r2SCAN gives the sodium manganese hydride Na2MnH9 (space group P-62m, hexagonal) a formation enthalpy of -0.14 eV atom⁻¹. r²SCAN+U+rVV10 gives the cesium barium iron bromide CsBaFe2Br8 (space group P1, triclinic) a formation enthalpy of -1.38 eV atom⁻¹.